Computed values

Nb2W2Mo (space group Cm, No. 8), under biaxial strain of +1.5% in the (001) plane | DFT (r2SCAN) | d_max from W to its first coordination shell 2.831 Å | (001) out-of-plane strain -1.473 %
ordered W0.25Mo0.75O3 (space group Pm, No. 6), under biaxial strain of +0.5% in the (001) plane | rVV10 | d_max from W to its first coordination shell 2.136 Å | (001) out-of-plane strain -0.744 %